Calculations on Ba2LuInTe5 [Cmc21, #36] with r²SCAN+rVV10 yield a net magnetic moment of 0.00 μB/atom.